Calculated properties

DFT (r2SCAN) gives Ba2Cu4Sb3As [P-4m2] a states at Fermi level with spin-orbit coupling of 0.35 per eV per atom.
DFT (r2SCAN) predicts that Nb₂PdO₆ [No. 15] has a volume of 13.1 Å³ per atom.
DFT (r2SCAN) predicts that Ga₄IrCo₃ [No. 139] has an interband ε2 (0.5 eV) of 29, an interband ε2 (0.75 eV) of 20, an interband ε2 (1 eV) of 22, an interband ε2 (1.25 eV) of 25, an interband ε2 (1.5 eV) of 22 and an interband ε2 (2 eV) of 16.
r2SCAN+U predicts that Mo₄La₅O₁₆ [No. 1] has an elastic constant (C24) of 1.0 GPa, an elastic constant (C25) of 5.0 GPa, an elastic constant (C26) of -10.6 GPa, an elastic constant (C34) of -15.3 GPa, an elastic constant (C35) of 4.8 GPa and an elastic constant (C36) of -7.1 GPa.